According to r²SCAN, AgBaSeF in P4/nmm, tetragonal has a vibrational free energy (50 K) of 22 meV/atom, a vibrational free energy (100 K) of 16 meV/atom, a vibrational free energy (200 K) of -11 meV/atom, a vibrational free energy (298 K) of -49 meV/atom, a vibrational free energy (600 K) of -209 meV/atom and a vibrational free energy (1000 K) of -481 meV/atom.